{"compound": "uncharged aqueous species [Ag(C2H8N2)(OH)]", "system": "distorted T-shaped, singlet, ligand bound by 2 amine N; ligand, in any protonation state: ethylenediamine", "method": "ωB97M-V/SMD//B3LYP-D4 with no outer waters", "highest occupied molecular orbital (HOMO) energy [eV]": -8.503, "E_LUMO (possibly a diffuse state) [eV]": 0.853, "solvation energy from a continuum solvent model [kJ/mol]": -116.0, "electric dipole moment (μ) [D]": 12.48}
{"compound": "aqueous [Zn(C10H13N2O8)]⁻", "system": "distorted octahedral, singlet, ligand bound by 2 amine N and 4 carboxyl O, protonated at carboxyl O; ligand, in any protonation state: ethylenediaminetetraacetate", "method": "ωB97M-V/SMD//B3LYP-D4 with no outer waters", "highest occupied molecular orbital (HOMO) energy [eV]": -9.147, "E_LUMO (possibly a diffuse state) [eV]": 0.780, "solvation energy from a continuum solvent model [kJ/mol]": -379.6, "dipole moment relative to the centre of mass [D]": 24.43}
{"compound": "uncharged aqueous species [WF(OH)3(H2O)2]", "system": "distorted octahedral, triplet", "method": "ωB97M-V/SMD//B3LYP-D4 with no outer waters", "highest occupied molecular orbital (HOMO) energy [eV]": -7.249, "E_LUMO (possibly a diffuse state) [eV]": 0.585, "solvation energy from a continuum solvent model [kJ/mol]": -233.1, "electric dipole moment (μ) [D]": 18.31}
{"compound": "[Ga(C10H12N2O8)(OH)]2− in water", "system": "distorted octahedral, singlet, ligand bound by 2 amine N and 3 carboxyl O; ligand, in any protonation state: ethylenediaminetetraacetate", "method": "ωB97M-V/SMD//B3LYP-D4 with no outer waters", "highest occupied molecular orbital (HOMO) energy [eV]": -9.244, "E_LUMO (possibly a diffuse state) [eV]": 0.834, "solvation energy from a continuum solvent model [kJ/mol]": -758.0, "dipole moment relative to the centre of mass [D]": 14.47}
{"compound": "aqueous [Rh(C2H7NO)(H2O)4]³⁺", "system": "octahedral, singlet, ligand bound by 1 alcohol OH and 1 amine N, protonated at coordinated alcohol O; ligand, in any protonation state: ethanolamine", "method": "ωB97M-V/SMD//B3LYP-D4 with no outer waters", "remark": "a structure keeps a stray imaginary mode", "highest occupied molecular orbital (HOMO) energy [eV]": -11.592, "E_LUMO (possibly a diffuse state) [eV]": -0.643, "solvation energy from a continuum solvent model [kJ/mol]": -1885.8, "dipole moment relative to the centre of mass [D]": 4.22}
{"compound": "uncharged aqueous species [As(C2H4NO2)2(OH)]", "system": "seesaw, singlet, ligand bound by 2 amine N and 1 carboxyl O; ligand, in any protonation state: glycinate", "method": "ωB97M-V/SMD//B3LYP-D4 with no outer waters", "highest occupied molecular orbital (HOMO) energy [eV]": -9.588, "E_LUMO (possibly a diffuse state) [eV]": 0.958, "solvation energy from a continuum solvent model [kJ/mol]": -216.6, "electric dipole moment (μ) [D]": 20.46}